Calculated properties

[rev-vdW-DF2//r2SCAN+rVV10] bare anatase TiO2(001), etch step HF(g) → F (on 1 Ti) + H (on 1 O), with the surface's Ti-O parted (HF splitting its H-F bond, starting over Ti and O), 1.28 nm² cell (remark: not checked against measurements; the surface is metastable, as it has a lower form): reaction energy (from the separated reactants to the product) = -2.40 eV
[r2SCAN+rVV10//rev-vdW-DF2] surface reaction Ir(CH2CHCH2)2(ads) + O(ads) → Ir(CH2CHCH2)(CH2CHCH)(ads) + OH(ads) on Ir(100) (remark: this method puts whole depositions too far uphill): reaction energy (each species adsorbed separately) = -0.52 eV
[r2SCAN on r2SCAN+rVV10 geometries] Si36F8O68 model of FSG (SiOF) containing 7 atom % F, reaction Si-O + HBr → Si-Br + H-O of one molecule with one Si-O bond, attack on Si bonded to 4 O, cleaving one typical 1.62 Å bond to O that bridges 2 Si at 142° (remark: the same calculation in r2SCAN+rVV10 missed its lab check on reaction energies; the glass is a bond-switching model): reaction energy (from the free gas and the empty glass, negative if favourable) = 1.53 eV
[RPBE//rev-vdW-DF2] SiH2Cl2* → SiH2Cl* + Cl* on Br-precovered, Si-terminated TaSi2(10-12) (7.9 Br/nm²), cell cross-section 1.53 nm^2 (remark: not checked against measurements; the surface itself rearranges; an adsorbed state may be short-lived; it may split as it lands; the layer rearranges into a lower form than its reference; the layer rearranges into a higher form than its reference, and a lower one may exist; the layer has a lower arrangement that the search missed; may include a further rebuilding of the surface): reaction energy (each species adsorbed separately) = 1.99 eV
[RPBE//r2SCAN+rVV10] H-terminated Ge(111) with one H per top-layer Ge atom, etch step (*Ge)GeCl3 + H(g) → *Ge• + GeHCl3(g) (H• breaking the last Ge-Ge back bond), 1.25 nm^2 surface supercell (remark: not checked against measurements; its electronic state is in doubt): reaction energy (from the separated reactants to the separated products) = -1.65 eV, reaction energy (from the separated reactants to the adsorbed products, before desorption) = -1.47 eV, desorption energy of the gaseous product = -0.17 eV
[r2SCAN+rVV10] GaAs(110) with one OH on each top Ga and one H on each top As, etch step *Ga + *AsH2 + HBr(g) → *Ga-Br + AsH3(g) (HBr turning AsH2 into AsH3; once the site has reacted with 1 HBr), 1.35 nm^2 surface supercell (remark: not checked against measurements; other bonds change too; the surface is metastable, as it has a lower form): reaction energy (from the separated reactants to the separated products, at the best site found) = -0.42 eV
[rev-vdW-DF2] elementary step SiICH3* + * → SiCH3* + I* on Mo5Si3(110) with Si termination (remark: not checked against measurements): reaction energy (each species adsorbed separately) = -0.68 eV
[r2SCAN+rVV10] 5-fold site of α-AlF3(01-12), ligand transfer F* + BCl3 → Cl* + BFCl2, which hands Cl to a top Al atom (originally bonded to 5 F), 1.92 nm^2 surface supercell (remark: not checked against measurements; the ligand ends on another atom): reaction energy (from the most strongly bound state found to the separated products) = 1.23 eV
[rev-vdW-DF2] reaction Ru(acac)2(CO)2* + O* → Ru(acac)(CO)2* + CH3C(O)2CHC(CH3)O* on Ru(10-15), acac: acetylacetonate (remark: this method puts whole depositions too far uphill): reaction energy (each species adsorbed separately) = -1.68 eV
[r2SCAN+rVV10//rev-vdW-DF2] reaction AlH(iPr-amd)* → Al(iPr-amd)* + H* on Al-terminated Ni2Al3(10-11), iPr-amd: N,N'-diisopropylacetamidinate (remark: this method puts whole depositions too far uphill): reaction energy (each species adsorbed separately) = 0.40 eV
[rev-vdW-DF2] SiI3N(CH3)2(ads) → SiI2N(CH3)2(ads) + I(ads) on tetragonal MoSi2(110) (Mo/Si termination) (remark: not checked against measurements; an adsorbate has partly split): reaction energy (each species adsorbed separately) = -1.05 eV
[rev-vdW-DF2] Al(hexafluoroacetylacetonate)(CH3)2* → Al(CH3)2* + hexafluoroacetylacetonate* on Rh(100), hfac: hexafluoroacetylacetonate (remark: this method puts whole depositions too far uphill): reaction energy (each species adsorbed separately) = 0.68 eV
[r2SCAN+rVV10//rev-vdW-DF2] adsorbed AlH2Cl → adsorbed AlH2 + adsorbed Cl on θ-CuAl2(101) with Al/Cu termination (remark: this method puts whole depositions too far uphill): reaction energy (each species adsorbed separately) = 0.01 eV
[r2SCAN+rVV10//rev-vdW-DF2] Ta(CH3)* → Ta(CH2)* + H* on the N-terminated ε-TaN(10-11) surface (remark: this method puts whole depositions too far uphill): reaction energy (each species adsorbed separately) = -0.57 eV
[r2SCAN on r2SCAN+rVV10 geometries] H-free a-SiO_xC_y with 9 at.% C (cell composition Si42C10O64), reaction Si-C + CH3OH → Si-OCH3 + H-C of one molecule with one Si-C bond, for a representative 1.93 Å bond between the Si under attack (bound to 2 O, 2 C) and the leaving-group C (bound to 4 Si, at 109°, 113° and 117° to the bond) (remark: the same calculation in r2SCAN+rVV10 missed its lab check on reaction energies; the glass is a bond-switching model; other bonds change too): reaction energy (from the free gas and the empty glass, negative if favourable) = -0.09 eV
[HSE06-D3(BJ)//r2SCAN+rVV10] hydroxylated MgO(111), 13.1 bridging OH/nm², etch step *Mg + *OH + HI(g) → *Mg-I + H2O(g) (HI turning OH into H2O), supercell cross-section 0.91 nm² (remark: not checked against measurements): reaction energy (from the separated reactants to the separated products) = -0.76 eV
[r2SCAN+rVV10] clean Si(111)-2×2 adatom surface, reaction Si2Cl6(g) → SiCl3* + SiCl3* (dissociative adsorption; SiCl3 goes to the Si rest atom and SiCl3 to the Si adatom) at an adatom and the nearest rest atom (bare Si and bare Si), periodic surface cell, 1.54 nm² (remark: not checked against measurements): reaction energy (from the separated reactants to the product) = -2.53 eV
[rev-vdW-DF2] Si2H6(ads) → SiH3SiH2(ads) + H(ads) on acetylacetonate-covered Mo(110) (2.3 ligands/nm²), 1.75 nm² cell, acac: acetylacetonate (remark: not checked against measurements; it may split as it lands; an adsorbed state may be short-lived; the layer has a lower arrangement that the search missed): reaction energy (each species adsorbed separately) = -1.20 eV
[rev-vdW-DF2] surface reaction CH3NC(CH3)N_ads → CH3CNCH3_ads + N_ads on NiSi(010) terminated by both Ni and Si atoms (axis convention b < a < c) (remark: not checked against measurements): reaction energy (each species adsorbed separately) = -0.44 eV
[rev-vdW-DF2] reaction Ti(CH3CH(CH2)O)(CH3CH(CH3)O)* → Ti(CH3CH(CH3)O)* + CH3CH(CH2)O* on Si/Ti-terminated Ti5Si3(0001) (remark: this method puts whole depositions too far uphill; the program warned about an electronic state): reaction energy (each species adsorbed separately) = 0.44 eV
[r2SCAN+rVV10//rev-vdW-DF2] the reaction Hf(CH3NCH2)(N(CH3)2)2(Cp)* → Hf(N(CH3)2)2(Cp)* + CH3NCH2* on Si-terminated HfSi(210) (axes b < c < a) (remark: this method puts whole depositions too far uphill): reaction energy (each species adsorbed separately) = -0.93 eV
[r2SCAN+rVV10//rev-vdW-DF2] CH3N(CH2)CH2CH2N(CH3)CH3* dissociation to CH3N(CH3)CH2CH2N(CH2)CH2* + H* on the CoSi2(110) surface exposing both Co and Si (remark: not checked against measurements): reaction energy (each species adsorbed separately) = 0.01 eV
[r2SCAN+rVV10] H-passivated InN(000-1), except at the reaction site, reaction SiH3* + H* → SiH4(g) (recombinative desorption) at two neighbouring top atoms (N-SiH3 and N-H), H on 3 of every 4 surface atoms, 1.30 nm² slab cell (remark: not checked against measurements): reaction energy (to the separated products) = 5.24 eV
[rev-vdW-DF2 on r2SCAN+rVV10 geometries] a-GeS2, reaction Ge-S + HBr → Ge-Br + H-S of one molecule with one Ge-S bond, attack on Ge bonded to 4 S, cleaving one typical 2.22 Å bond to S that bridges 2 Ge at 106° (remark: the same calculation in r2SCAN+rVV10 missed its lab check on reaction energies; a learned potential made the glass): reaction energy (from the free gas and the empty glass, negative if favourable) = 0.06 eV
[rev-vdW-DF2 on r2SCAN+rVV10 geometries] amorphous Zn2SiO4, reaction Si-O + NH3 → Si-NH2 + H-O of one molecule with one Si-O bond, at one 1.65 Å bond picked for a low product, with the attacked Si bonded to 4 O, and the leaving O to 1 Si and 2 Zn at angles of 119° and 123° to the bond (remark: the same calculation in r2SCAN+rVV10 missed its lab check on reaction energies; a learned potential made the glass; other bonds change too; the search is unsure in glasses with a metal): reaction energy (from the free gas and the empty glass, negative if favourable) = -0.40 eV
[HSE06-D3(BJ)//r2SCAN+rVV10] clean Ge(001)-2×1, reaction Si2H6(g) → Si2H5* + H* (dissociative adsorption; Si2H5 goes to the Ge atom and H to the B atom) at the two atoms of one dimer (bare Ge and bare B), 2.56 nm² cell (remark: not checked against measurements; one fragment hasn't reached its own site; other bonds change too): reaction energy (from the separated reactants to the product) = -1.02 eV
[r2SCAN+rVV10] pristine TiN(100) surface, etch step *NH2 + *NH → *N + NH3(g) (NH3 forming from NH2 and a neighbouring NH; once the site has reacted with 3 HF), 1.16 nm^2 surface supercell (remark: not checked against measurements; other bonds change too; the initial surface may have a lower form; the reference surface relaxed to a lower form): reaction energy (to the separated products, at the best site found) = 0.63 eV
[r2SCAN on r2SCAN+rVV10 geometries] a-GeSe2, reaction Se-Se + HCl → Se-Cl + H-Se of one molecule with one Se-Se bond, representative 2.35 Å Se–Se bond, attacked Se with 1 Se + 1 Ge neighbours, leaving Se with 1 Se + 1 Ge at 96° to the bond (remark: the same calculation in r2SCAN+rVV10 missed its lab check on reaction energies; a learned potential made the glass; the attacked bond doesn't fully break): reaction energy (from the free gas and the empty glass, negative if favourable) = 0.70 eV
[ωB97M-V//r2SCAN+rVV10] fluorinated m-ZrO2(-111) with 18.0 F/nm², ligand transfer F* + AlCl(CH3)2 → Cl* + AlF(CH3)2, which hands Cl to a top Zr atom (originally bonded to 5 F and 3 O; already with 1 Cl in place of as many F), 1.33 nm^2 surface supercell (remark: not checked against measurements; the ligand ends on another atom; the starting surface has a lower form; the surface is metastable, as it has a lower form): reaction energy (from the most strongly bound state found to the separated products) = 1.99 eV
[HSE06-D3(BJ)//r2SCAN+rVV10] clean Si(001)-2×1, with its top layer of As, reaction In (adatom) + As (top layer) → In (top layer) + As (adatom) (an adatom's exchange into the top layer), 2.36 nm² cell (remark: not checked against measurements): reaction energy = 0.78 eV
[rev-vdW-DF2//r2SCAN+rVV10] SiO2(101) surface in the α-cristobalite phase with a silanol number of 4.9 OH/nm² (single silanols), etch step (*NH)Si(CH3)3 + HCl(g) → *NH2 + SiCl(CH3)3(g) (HCl breaking the last Si-N back bond), supercell cross-section 1.63 nm² (remark: not checked against measurements): reaction energy (from the separated reactants to the separated products) = -0.31 eV, reaction energy (from the separated reactants to the adsorbed products, before desorption) = -0.73 eV, desorption energy of the gaseous product = 0.43 eV
[rev-vdW-DF2] reaction H2* → 2 H* on Si-terminated tetragonal WSi2(112) precovered with 12.1 Si per nm², cell cross-section 1.24 nm^2 (remark: not checked against measurements; the surface itself rearranges): reaction energy (each species adsorbed separately) = -0.45 eV